## CoPtCuAl5 (P4mm), (110) facet, 10.0 Å thin film
r²SCAN+rVV10 results
average DOS within approximately ±0.2 eV of the Fermi level: 0.350 states/eV per atom
spin polarisation near the Fermi level: 2.75 %
highest spin magnetic moment among all atomic sites: 1.191 μ_B

## Hf3SiC (Cmcm)
BEEF-vdW results
average DOS within approximately ±0.2 eV of the Fermi level: 0.515 states/eV per atom

## V8Ir (I4/mmm), (100) surface, 17.8 Å film
HSEsol results
average DOS within approximately ±0.2 eV of the Fermi level: 0.731 states/eV per atom

## Mg3Hf2TiN6, (100)-oriented film, film thickness ~13 Å, plane indexed on the ordered lattice, Mn replacing the outermost Mg atoms
HSE06 results
average DOS within approximately ±0.2 eV of the Fermi level: 0.048 states/eV per atom
spin polarisation near the Fermi level: 31.30 %
highest spin magnetic moment among all atomic sites: 4.137 μ_B